- Ca1 Cd1 F8 U1 (space group I-4m2): r2SCAN+U calcium electric field gradient (V_zz) -1.26 ×10²¹ V/m², Ca quadrupolar asymmetry parameter η_Q 0.00, Ca quadrupolar coupling magnitude 1.24 MHz, Ca NQR frequency ν_NQR (highest line) 0.266 MHz, cadmium electric field gradient (V_zz) 1.90 ×10²¹ V/m², Cd quadrupolar asymmetry parameter η_Q 0.00
- Cs3Ce2PuSe6 (space group C2/m): r2SCAN+rVV10 shifted to the HSE06 gap static refractive index n(0) 2.09, ε_∞ 4.37, real part of the complex refractive index at 589 nm 2.16, optical anisotropy Δn in the long-wavelength limit 0.103, optical anisotropy Δn (589 nm) 0.132, E_onset (direct absorption, α = 1/μm) 2.66 eV
- Ag4 Sr3 Zn2 (space group C2/m): DFT (r2SCAN) G-modulus 16.0 GPa, Young's modulus E 42.5 GPa, Poisson ratio (ν) 0.33, ρ 5.80 g/cm³, K 38.2 GPa, universal anisotropy index A^U 0.34
- Mn3 O24 P6 Sb2 V1 (space group R3): r2SCAN+U minimum P–O interatomic distance 1.50 Å, minimum Mn–O interatomic distance 1.85 Å, minimum V–O interatomic distance 1.87 Å, minimum Sb–O interatomic distance 2.04 Å
- In1 Pt7 (space group Fm-3m): DFT (r2SCAN) indium electric field gradient (V_zz) 0.00 ×10²¹ V/m²
- Cu1 Rh1 Zr4 (space group I422): DFT (r2SCAN) plasma frequency 2.77 eV, √⟨v_F²⟩ 2.26 ×10⁵ m/s, electrical resistivity times electron MFP 15.9 ×10⁻¹⁶ Ω m², smallest intraband plasma frequency 2.74 eV, Drude plasma energy (maximum over directions) 2.82 eV, ρ_0λ along the best axis 14.7 ×10⁻¹⁶ Ω m²
- Br8 K1 Tl2 U1 (space group P2/m): hybrid DFT (HSE06) theoretical min. direct gap 1.54 eV
- Ge2 Ni2 Sc1 (space group P4/nmm): DFT (r2SCAN) minimum Ni–Ge interatomic distance 2.27 Å, minimum Sc–Ge interatomic distance 2.96 Å